DFT results

| Crystal | Symmetry | Case | Functional | Remark | Result |
|---|---|---|---|---|---|
| rutile titanium(IV) oxide | - | interstitial H neighboring interstitial H (H(i)–H(i)), charge +1, spin 1/2, about C1 symmetry, nucleus: Ti with 6 O at 1.99 to 2.04 Å, with the most spin | DD-PBE0 on HSE06 geometries | not checked against measurements; this charge is never the stable one | quadrupole coupling eQVzz/h of ⁴⁷Ti 22.7 MHz |
| 4H-carborundum | - | Ti replacing Si (TiSi), 4H polytype, charge -1, spin 1/2, on the quasi-cubic site of Si, about C1 symmetry, nucleus: Ti with 4 C at 2.02 to 2.12 Å, part of the defect and with the most spin | PBEsol on HSE06 geometries | not checked against measurements; not fully relaxed; sensitive to the k-mesh | quadrupole coupling eQVzz/h of ⁴⁷Ti 19.4 MHz |
| beta-trisilicon tetranitride | - | Ti replacing Si (TiSi), charge -1, spin 1/2, about Cs symmetry, nucleus: Ti with 4 N at 1.93 to 1.99 Å, part of the defect and with the most spin | HSE | not checked against measurements | quadrupole coupling eQVzz/h of ⁴⁷Ti 35.6 MHz; field-gradient asymmetry η 0.79 |
| tetragonal strontium titanium trioxide | No. 140 | Cu replacing Ti (CuTi), charge -1, spin 1, about C1 symmetry, nucleus: Ti with 6 O at 1.91 to 2.01 Å, 3.9 Å from the atom with the most spin, mean of 3 alike | PBEsol on HSE06 geometries | not checked against measurements; some of the distortion may be the host's own | quadrupole coupling eQVzz/h of ⁴⁷Ti -3.34 MHz |